Simulation summary

MoBr4 on silicon-terminated tetragonal MoSi2(112) with a pre-existing N(CH3)2 coverage of 4.0 per nm², 1.24 nm² of surface per periodic cell | RPBE//rev-vdW-DF2 (remark: the same calculation in rev-vdW-DF2 missed its lab check on clean surfaces; an adsorbed state may be short-lived) | adsorption energy (negative values indicate binding): 0.44 eV